[r²SCAN] HgAg2Cl2F2 (#12): cell volume per atom = 20.0 A^3/atom
[r²SCAN] AlInHfSc (#99): average QTAIM atomic volume of Sc = 13.4 Å3, average QTAIM atomic volume of Hf = 18.5 Å3, average QTAIM atomic volume of In = 26.6 Å3, average QTAIM atomic volume of Al = 22.8 Å3
[r²SCAN] Ti2FePdBi2 (I-42d): distance between the nearest titanium and iron atoms = 2.64 Å, distance between the nearest iron and bismuth atoms = 2.65 Å, distance between the nearest palladium and bismuth atoms = 2.73 Å
[r²SCAN] WNb2Zr (#123): Zr 4d orbital occupancy per atom = 3.1, occupied Zr 4d band center relative to the Fermi level = -1.44 eV, Nb 4d orbital occupancy per atom = 4.3, occupied Nb 4d band center relative to the Fermi level = -1.86 eV, W 5d orbital occupancy per atom = 5.0, occupied W 5d band center relative to the Fermi level = -2.07 eV